Computed values

When calcium niobium oxide (Ca2Nb2O7) (Fd-3m, cubic) is calculated with r²SCAN, the dE_g/dP is 0.5 meV/GPa, the theoretical dE_g/d ln V is -0.09 eV, the theoretical change in the smallest direct energy gap per unit volumetric strain is -0.09 eV and the hydrostatic bulk modulus is 155 GPa.
When LaWON2 (P21/c, monoclinic) is calculated with r²SCAN, the elastic tensor component C46 is -0.5 GPa.
We ran r2SCAN+U+rVV10 shifted to the HSE06 gap on cesium cobalt rhodium chloride (CsCoRhCl6) (C2, monoclinic) and found that its direct absorption onset at α = 1 μm⁻¹ is 3.57 eV, its theoretical absorption threshold measured from the band-gap energy is 0.10 eV, its direct absorption onset at α = 10 μm⁻¹ is 3.64 eV, its direct absorption coefficient at 589 nm is 0.00 per μm and its ideal solar cell efficiency for a 0.5 μm thick absorber with direct absorption only is 1.0 %.
When TiFeRhAl intermetallic (F-43m, cubic) is calculated with r²SCAN, the modulus of elasticity in shear is 135 GPa, the Young's modulus E is 334 GPa, the Poisson's ratio σ is 0.24, the mass density is 7.46 g/cm3, the hydrostatic bulk modulus is 212 GPa and the elastic anisotropy index Aᵁ is 0.00.
When K3PaSn2S6 (C2/m) is calculated with HSE06, the theoretical min. direct gap is 2.17 eV, the theoretical band-gap energy (incl. SOC) is 1.96 eV and the theoretical spin-orbit-corrected direct band-gap energy is 2.06 eV.
When CuFe3(PO4)4 (Pm, monoclinic) is calculated with r2SCAN+U shifted to the HSE06 gap, the b-axis refractive index at 589 nm is 1.83, the refractive index for 589 nm light polarised at an angle of 18° to the a-axis is 1.92 and the principal refractive index at 589 nm (axis inclined 17° to c) is 2.49.
When hafnium carbide (Hf3C2) (Fddd, orthorhombic) is calculated with r²SCAN, the mean imaginary dielectric constant ε₂ due to interband transitions at wavelengths of 800 to 2500 nm is 25.
We ran r2SCAN+rVV10 shifted to the HSE06 gap on sodium lithium protactinium chloride (NaLiPaCl6) (P-31c, trigonal) and found that its static refractive index n(0) is 1.70, its high-frequency dielectric constant ε_∞ is 2.87, its index of refraction n for 589 nm light is 1.72, its long-wavelength Δn is 0.021, its 589 nm birefringence is 0.023 and its Abbe's number is 46.
When RaGe6N8 (Imm2, orthorhombic) is calculated with r2SCAN shifted to the HSE06 gap, the refractive index for 589 nm light polarised parallel to the a-axis is 2.23, the b-axis refractive index at 589 nm is 2.30 and the index of refraction for c-polarized light (589 nm) is 2.24.
When CaNi2Si2 (I4/mmm) is calculated with r²SCAN, the DOS at the Fermi level is 0.54 per eV per atom.
In the lab, K2PtCl4 (P4/mmm) shows a density of 3.38 g/cm³. When potassium platinum chloride (K2PtCl4) (P4/mmm, tetragonal) is calculated with r2SCAN+rVV10, the modulus of elasticity in shear is 10.3 GPa, the Young's modulus E is 25.9 GPa, the Poisson's ratio σ is 0.25, the mass density is 3.52 g/cm3, the hydrostatic bulk modulus is 17.4 GPa and the elastic anisotropy index Aᵁ is 0.25.
We ran r2SCAN+rVV10 on SrAgTeI (R-3m) and found that its d_NN(Ag–Te) is 2.87 angstrom and its d_NN(Sr–I) is 3.27 angstrom.
When francium uranium sulfide (Fr2U3S6) (C2/m, monoclinic) is calculated with r2SCAN+rVV10, the average Bader volume of Fr is 42.1 Å^3, the average Bader volume of U is 21.1 Å^3 and the average Bader volume of S is 32.9 Å^3.
When strontium copper germanide (Sr2Cu3Ge) (Fmmm, orthorhombic) is calculated with r²SCAN, the reflectivity for light of wavelength 450 nm is 52 %, the reflectivity for light of wavelength 550 nm is 61 %, the reflectivity for light of wavelength 633 nm is 66 % and the reflectivity for light of wavelength 650 nm is 67 %.
We ran r2SCAN+rVV10 shifted to the HSE06 gap on S2O5F2 (P-421c) and found that its direct absorption onset at α = 1 μm⁻¹ is 8.68 eV, its theoretical absorption threshold measured from the band-gap energy is 0.61 eV, its direct absorption onset at α = 10 μm⁻¹ is 9.17 eV, its direct absorption coefficient at 589 nm is 0.00 per μm and its ideal solar cell efficiency for a 0.5 μm thick absorber with direct absorption only is 0.0 %.
When rubidium europium antimonide (RbEuSb) (P4/nmm, tetragonal) is calculated with r2SCAN+rVV10 shifted to the HSE06 gap, the n(E ⊥ c) at 589 nm is 1.97 and the index of refraction for c-polarized light (589 nm) is 2.37.
We ran r2SCAN+rVV10 on Ba2Sc2Sb2P (I4/mmm) and found that its number of electrons in occupied 5p states per Sb atom is 4.5, its normalized first moment of the occupied Sb 5p projected density of states about E_F is -2.69 eV, its number of electrons in occupied 3p states per P atom is 4.3 and its normalized first moment of the occupied P 3p projected density of states about E_F is -3.61 eV.
When YCu2Ga2 (P4/nmm) is calculated with r²SCAN, the bulk elastic modulus is 105 GPa.
When K2MnHfSe4 (P2/m) is calculated with r2SCAN+rVV10 shifted to the HSE06 gap, the static refractive index n(0) is 2.52, the high-frequency dielectric constant ε_∞ is 6.37, the index of refraction n for 589 nm light is 2.95, the long-wavelength Δn is 0.295, the 589 nm birefringence is 0.776 and the direct absorption onset at α = 1 μm⁻¹ is 1.49 eV.
We ran HSE06 on MgNiP2O7 (P-1, triclinic) and found that its theoretical min. direct gap is 5.11 eV.
We ran r²SCAN on SrAu3In4 intermetallic (P4/mmm, tetragonal) and found that its Fermi-level density of states g(E_F) in the presence of SOC is 0.38 per eV per atom.
When yttrium gallium nitride (Y3GaN2) (P63/mmc, hexagonal) is calculated with r²SCAN, the reflectivity for light of wavelength 450 nm is 31 %, the reflectivity for light of wavelength 550 nm is 39 %, the reflectivity for light of wavelength 633 nm is 50 % and the reflectivity for light of wavelength 650 nm is 52 %.
We ran r²SCAN on ytterbium palladium boride (YbPd3B) (Pm-3m, cubic) and found that its average Bader charge of Yb is 1.53 e, its average Bader charge of Pd is -0.51 e and its average Bader charge of B is -0.01 e.
We ran r²SCAN on Y2Pt2Al3 intermetallic (C2/m, monoclinic) and found that its number of electrons in occupied 4d states per Y atom is 2.0, its normalized first moment of the occupied Y 4d projected density of states about E_F is -2.42 eV, its number of electrons in occupied 5d states per Pt atom is 9.0, its normalized first moment of the occupied Pt 5d projected density of states about E_F is -4.08 eV, its number of electrons in occupied 3p states per Al atom is 2.3 and its normalized first moment of the occupied Al 3p projected density of states about E_F is -3.29 eV.
When Cs2MnP2Se6 (P21/c, monoclinic) is calculated with r2SCAN+rVV10, the Pugh's ductility index (B/G) is 2.13, the longitudinal acoustic velocity is 2.67 km/s, the transverse wave speed c_T is 1.43 km/s, the mean sound speed is 1.60 km/s, the T_Debye is 154 K and the lower limit of lattice thermal conductivity is 0.32 W/(m K).
We ran r²SCAN on La5Ag (P4/mmm) and found that its slope of ln(magnetic moment) vs. ln(volume) is 1.25 and its hydrostatic bulk modulus is 29.8 GPa.
When yttrium tin phosphide (Y2SnP) (R-3m, rhombohedral) is calculated with r2SCAN+rVV10, the number of electrons in occupied 4d states per Y atom is 2.0, the number of electrons in occupied 5s states per Sn atom is 1.5, the normalized first moment of the occupied Sn 5s projected density of states about E_F is -7.19 eV, the number of electrons in occupied 5p states per Sn atom is 2.9, the normalized first moment of the occupied Sn 5p projected density of states about E_F is -1.79 eV and the number of electrons in occupied 3p states per P atom is 3.9.
We ran r²SCAN on scandium magnesium titanium nitride (Sc2MgTiN) (P4/mmm, tetragonal) and found that its σ_abs/V for a small spherical nanoparticle in water at λ = 400–700 nm is 17 μm²/μm³ and its σ_abs/V for a small spherical nanoparticle in water at λ = 700–1350 nm is 6.2 μm²/μm³.
When LaCuAl4 intermetallic (Cmcm, orthorhombic) is calculated with r²SCAN, the real dielectric function ε_1(633 nm) is -4.4 and the imaginary permittivity ε″ at 633 nm is 32.
We ran r²SCAN on Li3Sn2 (P21/m) and found that its number of electrons in occupied 5s states per Sn atom is 1.5, its normalized first moment of the occupied Sn 5s projected density of states about E_F is -7.22 eV, its number of electrons in occupied 5p states per Sn atom is 3.2 and its normalized first moment of the occupied Sn 5p projected density of states about E_F is -2.40 eV.
When V3Mn2Rh intermetallic (P4/mmm, tetragonal) is calculated with r²SCAN, the elastic tensor component C11 is 215 GPa, the elastic tensor component C12 is 60.0 GPa, the elastic tensor component C13 is 75.7 GPa, the elastic tensor component C33 is 180 GPa, the elastic tensor component C44 is 98.2 GPa and the elastic tensor component C66 is 83.3 GPa.
We ran r²SCAN on ZnSn(SO4)2 (R-3, rhombohedral) and found that its theoretical min. direct gap is 4.93 eV and its theoretical band-gap energy (incl. SOC) is 4.50 eV.